[r2SCAN+rVV10 with HSE06 band edges] hexagonal Zr5Al3C(10-10)/rhombohedral AgScO2(0001) stack (remark: this method failed a lab check: a barrier's change between two metals on one substrate): electron barrier height = 0.88 eV, hole barrier height = 2.64 eV